DFT results

## Ag(TeO3)Cl (P-1)
r²SCAN+rVV10 results
enthalpy of formation: -0.66 eV/atom